- LaAuSnS (R-3m): r2SCAN+rVV10 Fermi-level DOS projected onto La 5d orbitals (per eV per La atom) 0.17, Fermi-level DOS projected onto La 4f orbitals (per eV per La atom) 0.026, Fermi-level DOS projected onto Au 5d orbitals (per eV per Au atom) 0.067, Fermi-level DOS projected onto Sn 5s orbitals (per eV per Sn atom) 0.039, Fermi-level DOS projected onto Sn 5p orbitals (per eV per Sn atom) 0.55, Fermi-level DOS projected onto S 3p orbitals (per eV per S atom) 0.037
- CuMnV4O12 (C2): r2SCAN+U shifted to the HSE06 gap calculated onset energy in excess of the band gap Eg 0.09 eV, E_onset (direct absorption, α = 10/μm) 1.91 eV, direct optical absorption coefficient α at λ = 589 nm 0.085 per μm, ideal solar conversion efficiency of a 0.5 micron thick PV cell without phonon-assisted absorption 13.0 %
- cubic hafnium pyrovanadate (Pa-3): r²SCAN mean Bader basin volume V_Bader of Hf 10.1 Å³, mean Bader basin volume V_Bader of V 7.8 Å³, mean Bader basin volume V_Bader of O 18.7 Å³
- BiCu3Ni4O12 (Im-3): r2SCAN+U Ni spin moment magnitude (with SOC) 1.17 Bohr magnetons, net μ_spin (SOC) 4.00 μB per formula unit